Calculated properties

Formula & Space group & System & Functional & Remark & Result \\
\hline
MgZnSSe & P3m1 & (11-20) facet, 12.1 Å thick layer & PBE & - & electron affinity (EA) 3.7 eV \\
PdNi$_{3}$Si$_{4}$ & P2$_{1}$/m & - & r2SCAN & - & near-Fermi-level density of states (DOS, window half-width ≈ 0.4 eV) 0.289 states/eV per atom \\
MoSeTe & P63mc & sheet, 3 layers & LDA+SOC & doubtful & IP 3.9 eV \\
In$_{3}$PAs$_{2}$ & Imm2 & - & SevenNet-0 (machine-learned potential) & - & G$_{Hill}$ 19.56 GPa; VRH Young's modulus 51.45 GPa; isotropic Poisson ratio (VRH) 0.315; empirically estimated Vickers hardness 2.954 GPa; longitudinal wave speed c$_{L}$ in a polycrystal 3.757 km/s; transverse elastic wave velocity in the polycrystal 1.953 km/s \\